DFT results

formula	space group	system	method	remark	result
SrTiO3 in the perovskite structure with 1 Al and 1 F substituting for Ti and O, respectively, per 4 f.u.	-	lowest-energy config. found, stress = 0, SG P4, pseudocubic a ≤ b ≤ c	LDA	not checked against measurements	lattice constant a 3.810 Å; lattice constant b 3.810 Å; lattice constant c 3.876 Å; volume per formula unit 56.28 Å³; mean bond angle at the anions that join octahedra 173.5 degrees
TiO2:Nd (rutile, 2 Nd_Ti + 1 V_O in 12 f.u.)	-	lowest-energy config. found, stress = 0, SG P1, ideal rutile axes, a ≤ b	r2SCAN+rVV10	not checked against measurements; the rutile cell is partly reconstructed; the rutile cell can't hold a distortion that may lower it	lattice constant a 4.528 Å; lattice constant b 4.653 Å; lattice constant c 3.152 Å; volume per formula unit 33.04 Å³; largest deviation of a cell angle from 90° 4.1 degrees
zinc blende AlN with Zn on 4.17% of the cation sites and Ta on 2.08% of the cation sites	-	stress-free, one quasi-random Al45Zn2TaN48 cell	LDA	not checked against measurements	lattice constant a 4.360 Å
tetragonal BaRh2Ge2	I4/mmm, no. 139	-	r2SCAN	-	lattice constant a 4.184 Å; lattice constant c 12.222 Å
anatase TiO2 supercell of 16 formula units with 1 Ti replaced by Ga and 1 H added interstitially	-	most favorable arrangement found, P1 symmetry, no external stress, a ≤ b in the ideal anatase frame	r2SCAN+rVV10	not checked against measurements	lattice constant a 3.774 Å; lattice constant b 3.780 Å; lattice constant c 9.546 Å; volume per formula unit 34.04 Å³; largest deviation of a cell angle from 90° 0.1 degrees
wurtzite Al0.67Sc0.33N with substitutional Zn on 12.5% of cations, charge-compensated by N vacancies on 4.17% of the N sublattice	-	fully relaxed, single Al26Sc16Zn6N46 SQS	HSE06	not checked against measurements	lattice constant a 3.315 Å; lattice constant c 4.950 Å
HfO2, polar orthorhombic phase (Pca21)	-	(111)-oriented film, -3% biaxial strain	r2SCAN	not checked against measurements	lattice constant a 5.175 Å; lattice constant b 4.978 Å; lattice constant c 5.013 Å
Nd-substituted AlN in the rocksalt structure (Nd cation-site fraction 8.33%)	-	fully relaxed, single Al44Nd4N48 SQS	PBEsol	not checked against measurements	lattice constant a 4.188 Å
wurtzite-type GaN with lanthanum substituted on 33.3% of the cation sites	-	(0001) film, 0% epitaxial strain, one Ga32La16N48 SQS supercell	r2SCAN	not checked against measurements	lattice constant a 3.445 Å; lattice constant c 5.532 Å
tetragonal Pt5AgSi	P4/mmm, no. 123	-	PBEsol	-	lattice constant a 3.9126 Å; lattice constant c 7.0244 Å
rutile TiO2 with 1 Be for Ti and 2 F for O in 16 formula units	-	lowest arrangement found, stress-free, space group P1, the ideal rutile cell's axes a ≤ b	PBEsol	not checked against measurements; the rutile cell is partly reconstructed; the rutile cell can't hold a distortion that may lower it	lattice constant a 4.587 Å; lattice constant b 4.635 Å; lattice constant c 2.936 Å; volume per formula unit 31.21 Å³; largest deviation of a cell angle from 90° 0.1 degrees
polar orthorhombic (Pca21) ZrO2 with Ce on 6.25% of the cation sites	-	(111) film, -3% epitaxial strain, one Zr30Ce2O64 SQS supercell	r2SCAN	not checked against measurements	lattice constant a 5.229 Å; lattice constant b 5.055 Å; lattice constant c 5.091 Å